Calculated properties

m-HfO₂ (-111) slab in vacuum (P21/c, 6 cation layers), Hf-site Mg doping in the second metal layer, 1 Mg and 1 vacant O site per 44 Å² of film, uncapped / PBEsol on r2SCAN+rVV10 geometries (remark: the same calculation in r2SCAN+rVV10 missed its lab check) / segregation energy from the film's middle (negative if favorable) -0.272 eV per Mg